{"compound": "clean (110) surface of tungsten", "system": "Cl atom (in ClOW; bonded to W, and to W of the surface) of reacted WOCl4 (split into ClOW (on W) and 3 × Cl (on W)), surface coverage 0.88 nm⁻²", "method": "r2SCAN+rVV10", "remark": "other products may be lower", "d_Cl-W [Å]": 2.37, "Cl–W bond length to the surface [Å]": 2.67, "height along the surface normal, measured from the adsorbate-free slab's topmost heavy atom [Å]": 2.8}